Computed values

SCAN predicts that Al3NSb2 [P3m1] has a N(E) within ~0.2 eV of EF of 0.191 states/eV per atom.
MACE-MPA-0 (machine-learned potential) predicts that Ga5AlSb6 [P3m1] (at 3 GPa) has a cell volume per atom of 28 Å^3/atom.
r²SCAN+rVV10 predicts that intermetallic MgHg [R-3m] (remark: doubtful: it includes the strain energy of another functional's geometry) has an E_form of -0.2 eV/atom. Experimentally, MgHg (Pm-3m) has a formation enthalpy of -56.3 kJ/mol (298 K, Knudsen effusion mass spectrometry).
r2SCAN meta-GGA predicts that HfTaNb2Si8 (hafnium tantalum niobium silicide) [Imm2] (remark: doubtful: it includes the strain energy of another functional's geometry) has an E_form of -0.4 eV/atom.
MACE-MPA-0 (machine-learned potential) gives Ga3ScO6 (gallium scandium oxide) [Cm] ((001)-plane biaxial strain: -2.4%) a cell volume per atom of 11 Å^3/atom.
PET-OMat-S (machine-learned potential) predicts that Fe2O3 (iron oxide) [R-3c] ((0001)-plane biaxial strain: -0.8%) has an E_strain of 1.529 meV per atom and an average in-plane stress (tensile positive) of -2.849 GPa.
DFT-LDA gives BaHF [F-43m] an elastic tensor component C44 of 27.71 GPa, an isotropic Poisson ratio (VRH) of 0.293, a longitudinal sound speed in the polycrystalline material of 4.286 km s⁻¹, a S-wave velocity of the polycrystalline material of 2.321 km s⁻¹ and a Debye temperature derived from elastic moduli of 289.3 K.
PBE+U predicts that Ba3Sr2Mn5O14 (barium strontium manganese oxide) [P-3m1] has an E_form of -2.5 eV/atom.
DFT (PBEsol) predicts that cubic perovskite CsCaF3 has a CBM effective mass of 0.44 mₑ.
PET-OMat-S (machine-learned potential) gives ZrMoN2 [P-3m1] (+2% uniaxial strain along [0001], other dimensions held) an E_strain of 6.791 meV per atom and a uniaxial stress (tension positive) of 9.864 GPa.
DFT (PBEsol) predicts that alpha-V2O5 [Pmmn] ((001)-plane biaxial strain: -2.4%) has a calculated VBM–CBM gap of 1.9 eV. When unstrained V2O5 (orthorhombic, Pmmn) is measured, the optical gap is 2.2 eV (single crystal, optical absorption edge).
HSE06@PBE predicts that orthorhombic tridymite (SiO2) [C222_1] has a calculated VBM–CBM gap of 7.3 eV. Measurements on SiO2 (quartz, P3121) find a band gap of 9.0 eV (approximate).
PBE+U predicts that NaNiInF6 (sodium nickel indium fluoride) [P321] has a cell volume per atom of 13 Å^3/atom.
DFT (PBEsol) predicts that Sc2GaAlO6 [R3] has a density ρ of 4.600 g/cm^3, a nearest-neighbor distance averaged over all atoms of 1.938 Å, a lattice parameter a of 5.123 Å, a length of lattice vector c of 13.47 Å and an average nearest-neighbor distance at the 6-coordinate Sc site of 2.118 Å.
DFT (PBE) gives CoPt3Ge4 (cobalt platinum germanide) [Pm] a shortest bond length from Ge to its first coordination sphere of 2.419 Å and a maximum first-shell bond length around germanium of 2.906 Å.
DFT (PBE) predicts that Ga3PAs2 [Imm2] has a density ρ of 4.754 g/cm^3, a nearest-neighbor distance averaged over all atoms of 2.421 Å, a lattice parameter a of 4.005 Å, a b of 12.01 Å, a length of lattice vector c of 5.663 Å and an average nearest-neighbor distance at the 4-coordinate As site of 2.479 Å.